{"formula": "CuMn2InTe4", "sg": "I-42m", "xc": "HSE", "computed direct band gap [eV]": 1.752, "maximum spin magnetic moment on a single atom [μB]": 4.415}